First-principles data

[hybrid DFT (HSE06)] LiNbO3-type LiTaO₃, Zn substitutional on Ta (Zn_Ta), μi = μi(pure element) for every species (remark: a hybrid suits this metal reservoir poorly; not checked against measurements): formation energy with the Fermi level at midgap = 8.05 eV, lowest-formation-energy charge state at midgap = -3 e, charge-state -3 formation energy (EF at the VB maximum) = 16.28 eV
[rev-vdW-DF2 with HSE06 band edges] BN (F-43m), As on B's site, with the pure elements as reservoirs (remark: an unsure finite-size correction; not checked against measurements): formation energy with the Fermi level at midgap = 10.20 eV, lowest-formation-energy charge state at midgap = 2 e
[hybrid DFT (HSE06)] monoclinic ZrO2 (P21/c), interstitial Na, with the pure elements as reservoirs (remark: a lower state may be missing; not checked against measurements): formation energy with the Fermi level at midgap = 0.84 eV, lowest-formation-energy charge state at midgap = 1 e, charge-state +1 formation energy (EF at the VB maximum) = -1.79 eV, charge-state 0 formation energy (EF at the VB maximum) = 3.23 eV
[hybrid DFT (HSE06)] MgO, interstitial Pt atom (Ptᵢ), μi = μi(pure element) for every species (remark: a lower state may be missing; a hybrid suits this metal reservoir poorly; not checked against measurements): formation energy with the Fermi level at midgap = 10.18 eV, lowest-formation-energy charge state at midgap = 0.00 e, charge-state +2 formation energy (EF at the VB maximum) = 4.92 eV, charge-state +1 formation energy (EF at the VB maximum) = 7.46 eV, charge-state 0 formation energy (EF at the VB maximum) = 10.18 eV
[hybrid DFT (HSE06)] rutile MgF₂ (No. 136), O substitutional on F (O_F), μi = μi(pure element) for every species (remark: not checked against measurements): formation energy with the Fermi level at midgap = 3.96 eV, lowest-formation-energy charge state at midgap = 0.00 e, charge-state +1 formation energy (EF at the VB maximum) = 2.60 eV, charge-state 0 formation energy (EF at the VB maximum) = 3.96 eV, charge-state -1 formation energy (EF at the VB maximum) = 9.14 eV
[rev-vdW-DF2 with HSE06 band edges] rhombohedral BaTiO3 (R3m), As on Ti's site, with the pure elements as reservoirs (remark: not checked against measurements): formation energy with the Fermi level at midgap = 6.19 eV, lowest-formation-energy charge state at midgap = 1 e
[rev-vdW-DF2 with HSE06 band edges] B-Ta2O5 (C2/c), P on O's site, on the 8f site with 2 Ta neighbours at a mean 1.92 Å, with the pure elements as reservoirs (remark: a lower state may be missing; an unsure finite-size correction; not checked against measurements): formation energy with the Fermi level at midgap = 2.06 eV, lowest-formation-energy charge state at midgap = 7 e
[r2SCAN with HSE06 band edges] trigonal LiNbO₃, Mg substitutional on Nb (Mg_Nb), μi = μi(pure element) for every species (remark: not checked against measurements): formation energy with the Fermi level at midgap = 4.79 eV, lowest-formation-energy charge state at midgap = -3 e
[hybrid DFT (HSE06)] alpha-Si₃N₄, Zn substitutional on Si (Zn_Si), 6c site, 4 nitrogen neighbours, average distance 1.73 Å, chemical potentials fixed at the pure-element values (remark: not checked against measurements): formation energy with the Fermi level at midgap = 3.25 eV, lowest-formation-energy charge state at midgap = -2 e, charge-state 0 formation energy (EF at the VB maximum) = 7.03 eV, charge-state -1 formation energy (EF at the VB maximum) = 7.83 eV, charge-state -2 formation energy (EF at the VB maximum) = 9.38 eV
[r2SCAN with HSE06 band edges] 3C-SiC, W substitutional on Si (W_Si), μi = μi(pure element) for every species (remark: not checked against measurements): formation energy with the Fermi level at midgap = 3.59 eV, lowest-formation-energy charge state at midgap = 2 e
[rev-vdW-DF2 with HSE06 band edges] rutile SnO₂, interstitial Ni atom (Niᵢ), μi = μi(pure element) for every species (remark: a lower state may be missing; not checked against measurements): formation energy with the Fermi level at midgap = 0.17 eV, lowest-formation-energy charge state at midgap = 2 e
[r2SCAN with HSE06 band edges] rutile GeO₂, interstitial F atom (Fᵢ), μi = μi(pure element) for every species (remark: a lower state may be missing; not checked against measurements): formation energy with the Fermi level at midgap = 2.69 eV, lowest-formation-energy charge state at midgap = 1 e
[r2SCAN with HSE06 band edges] alpha-quartz SiO2 (P3221), interstitial Li, with the pure elements as reservoirs (remark: a lower state may be missing; not checked against measurements): formation energy with the Fermi level at midgap = -1.86 eV, lowest-formation-energy charge state at midgap = 1 e
[hybrid DFT (HSE06)] GeSi₃ (No. 115), W substitutional on Ge (W_Ge), atomically ordered alloy, each species in equilibrium with its pure elemental phase (remark: a hybrid suits this metal reservoir poorly; not checked against measurements): formation energy with the Fermi level at midgap = 3.73 eV, lowest-formation-energy charge state at midgap = 0.00 e, charge-state 0 formation energy (EF at the VB maximum) = 3.73 eV, charge-state -1 formation energy (EF at the VB maximum) = 4.64 eV
[hybrid DFT (HSE06)] In4AsP3 (P-43m), interstitial Cu, an ordered alloy, with the pure elements as reservoirs (remark: a lower state may be missing; not checked against measurements): formation energy with the Fermi level at midgap = 0.70 eV, lowest-formation-energy charge state at midgap = 1 e, charge-state +1 formation energy (EF at the VB maximum) = 0.13 eV
[r2SCAN+rVV10 with HSE06 band edges] ZnTe, Sn substitutional on Zn (Sn_Zn), μi = μi(pure element) for every species (remark: not checked against measurements): formation energy with the Fermi level at midgap = 2.02 eV, lowest-formation-energy charge state at midgap = 0.00 e